Relaxed structures from a DFT study of the etch step (*CH2)(*O)2SiF + CH3F(g) → (*CH2)(*O)SiF2 + *OCH3 (CH3F breaking the Si-O back bond; CH2 in place of one of the site's O neighbours) on α-cristobalite SiO2(101) with 4.9 single silanols per nm²

They can include metastable forms, forms that only their symmetry keeps from distorting, and reference structures, such as a clean host or a free molecule. Many lattices were held, and may come from another functional. Learned potentials proposed many of the starting structures, and made any amorphous part.

A slab (2 C, 2 F, 20 H, 62 O and 32 Si atoms), relaxed in r2SCAN+rVV10 with the first 40 atoms held:
118
Lattice="12.8567 0 0 -2.0524 12.6918 0 0 0 25" pbc="T T F"
H 7.08 2.814 6
H 3.353 5.987 6
H -0.375 9.16 6
H 8.755 12.333 6
H 1.73 0.184 6.474
H 10.859 3.357 6.474
H 7.132 6.53 6.474
H 3.405 9.703 6.474
O 5.86 1.102 7.332
O 2.133 4.275 7.332
O 11.262 7.448 7.332
O 7.535 10.621 7.332
Si 6.589 2.542 7.355
Si 2.862 5.715 7.355
Si -0.866 8.888 7.355
Si 8.264 12.061 7.355
Si 2.254 0.295 7.843
O 9.267 0.518 7.774
Si 11.383 3.467 7.843
O 5.539 3.691 7.774
Si 7.656 6.64 7.843
O 1.812 6.864 7.774
Si 3.929 9.813 7.843
O 10.941 10.037 7.774
O 0 2.816 7.898
O 9.129 5.989 7.898
O 5.402 9.162 7.898
O 1.675 12.335 7.898
Si 5.232 0.017 8.345
O 2.383 1.84 8.29
Si 1.505 3.19 8.345
O 11.512 5.013 8.29
Si 10.634 6.363 8.345
O 7.785 8.186 8.29
Si 6.907 9.536 8.345
O 4.058 11.358 8.29
O 7.806 2.577 8.414
O 4.078 5.75 8.414
O 0.351 8.923 8.414
O 9.481 12.096 8.414
Si 5.373 4.888 8.84
Si 10.777 11.241 8.844
Si 9.1 1.714 8.866
O 10.408 2.668 8.863
O 6.676 5.846 8.869
Si 1.653 8.064 8.855
O 2.955 9.023 8.869
O -0.767 12.185 8.868
O 5.293 0.636 9.84
O 1.58 3.881 9.797
O 10.68 7.02 9.819
O 6.878 10.15 9.841
O 5.129 4.24 10.296
O 10.534 10.689 10.341
O 8.903 1.15 10.374
O 1.488 7.489 10.359
O 0.224 2.124 11.138
Si 0.918 3.579 11.226
O 9.176 5.426 11.231
Si 4.679 0.454 11.312
Si 10.038 6.793 11.281
Si 6.357 9.831 11.328
O 5.755 8.325 11.421
O 2.044 11.644 11.445
O 3.473 1.52 11.532
O -0.162 4.722 11.57
O 9.081 8.033 11.652
Si 5.698 4.333 11.802
Si -1.71 10.889 11.822
O 5.179 10.863 11.761
Si 9.5 1.426 11.866
O 7.201 3.744 11.868
Si 1.987 7.625 11.894
O -0.225 10.261 11.851
O 10.984 0.774 11.972
O 9.678 3.022 12.123
O 3.496 7.068 12.077
O -1.552 12.44 12.242
Si 12.516 1.125 12.284
Si 8.678 4.286 12.269
O 5.815 5.861 12.271
O 5.779 0.811 12.445
O 2.068 3.613 12.366
O 11.221 6.735 12.385
Si 5.066 7.268 12.422
O 2.013 9.165 12.386
O 7.582 10.021 12.37
Si 1.26 10.59 12.382
Si 3.324 2.65 12.692
Si -0.344 5.828 12.742
O 4.665 3.547 12.766
O 0.972 6.774 12.823
Si 8.888 9.162 12.801
O 10.192 10.117 12.87
H 4.16 9.595 13.076
C 4.625 10.575 13.053
H 6.595 12.258 13.095
C 8.548 0.647 13.237
H 3.849 11.298 13.268
Si 6.82 1.035 13.657
O -0.171 1.852 13.74
O 8.651 4.869 13.782
H 5.388 10.619 13.837
O 1.264 11.297 13.856
O 5.336 7.766 13.959
H 9.142 0.894 14.13
H 0.728 1.823 14.104
O 2.951 1.935 14.111
F 6.726 2.498 14.248
H -0.485 4.144 14.196
O -0.646 5.096 14.158
H 9.489 5.149 14.168
H 3.296 1.046 14.267
O 8.692 8.529 14.277
H 7.83 8.131 14.444
H 5.205 7.093 14.633
H 0.92 10.795 14.6
F 6.306 0.161 14.884

A slab (2 C, 2 F, 20 H, 62 O and 32 Si atoms), relaxed in r2SCAN+rVV10 with the first 40 atoms held:
118
Lattice="12.8567 0 0 -2.0524 12.6918 0 0 0 25" pbc="T T F"
H 7.08 2.814 6
H 3.353 5.987 6
H -0.375 9.16 6
H 8.755 12.333 6
H 1.73 0.184 6.474
H 10.859 3.357 6.474
H 7.132 6.53 6.474
H 3.405 9.703 6.474
O 5.86 1.102 7.332
O 2.133 4.275 7.332
O 11.262 7.448 7.332
O 7.535 10.621 7.332
Si 6.589 2.542 7.355
Si 2.862 5.715 7.355
Si -0.866 8.888 7.355
Si 8.264 12.061 7.355
Si 2.254 0.294 7.843
O 9.266 0.518 7.774
Si 11.383 3.467 7.843
O 5.539 3.691 7.774
Si 7.656 6.64 7.843
O 1.812 6.864 7.774
Si 3.929 9.813 7.843
O 10.942 10.037 7.774
O 0 2.816 7.898
O 9.129 5.989 7.898
O 5.402 9.162 7.898
O 1.675 12.335 7.898
Si 5.232 0.017 8.345
O 2.383 1.84 8.29
Si 1.505 3.19 8.345
O 11.512 5.013 8.29
Si 10.634 6.363 8.345
O 7.785 8.186 8.29
Si 6.907 9.536 8.345
O 4.058 11.358 8.29
O 7.806 2.577 8.414
O 4.078 5.75 8.414
O 0.351 8.923 8.414
O 9.48 12.096 8.414
Si 5.375 4.889 8.842
Si 10.776 11.24 8.847
Si 9.101 1.715 8.865
O 10.409 2.668 8.865
O 6.677 5.846 8.867
Si 1.653 8.063 8.856
O 2.954 9.024 8.869
O -0.768 12.185 8.87
O 5.268 0.632 9.845
O 1.566 3.88 9.799
O 10.702 7.031 9.811
O 6.878 10.166 9.835
O 5.154 4.247 10.304
O 10.531 10.681 10.342
O 8.902 1.16 10.377
O 1.489 7.479 10.356
O 0.212 2.138 11.168
Si 0.9 3.599 11.232
O 9.165 5.425 11.169
Si 10.021 6.795 11.247
Si 4.637 0.495 11.316
Si 6.31 9.846 11.306
O 5.693 8.349 11.368
O 3.464 1.598 11.526
O 1.958 11.704 11.478
O -0.182 4.747 11.564
O 9.048 8.03 11.59
O 5.153 10.905 11.727
Si 5.704 4.39 11.816
Si -1.749 10.875 11.839
Si 9.489 1.438 11.87
O 7.205 3.794 11.927
Si 1.973 7.638 11.895
O -0.267 10.246 11.911
O 10.97 0.786 11.996
O 9.677 3.034 12.127
O 3.471 7.074 12.115
O 5.838 5.927 12.235
Si 12.506 1.128 12.305
Si 8.703 4.316 12.257
O 2.005 9.19 12.344
O -1.587 12.428 12.251
O 5.747 0.853 12.443
O 2.046 3.665 12.375
O 11.173 6.751 12.387
Si 5.041 7.308 12.431
O 7.526 10.018 12.372
Si 1.227 10.6 12.404
Si 3.318 2.721 12.695
Si -0.377 5.857 12.73
O 4.658 3.618 12.775
O 0.929 6.811 12.82
Si 8.821 9.132 12.753
O 10.118 10.099 12.862
C 4.586 10.632 13.018
H 4.127 9.651 13.054
H 6.561 12.279 13.086
C 8.52 0.667 13.234
H 3.807 11.357 13.216
Si 6.793 1.062 13.653
O 8.824 4.974 13.746
O -0.165 1.834 13.767
H 5.34 10.69 13.809
O 1.263 11.254 13.899
O 5.212 7.79 13.969
H 9.112 0.903 14.131
H 0.739 1.799 14.119
O 2.937 2.012 14.115
O -0.723 5.126 14.142
H 9.696 4.882 14.154
O 8.464 8.401 14.163
F 6.712 2.52 14.26
H -0.388 4.228 14.262
H 8.834 7.524 14.312
H 6.117 7.917 14.282
H 3.391 1.2 14.365
H 1.034 10.695 14.645
F 6.27 0.186 14.876
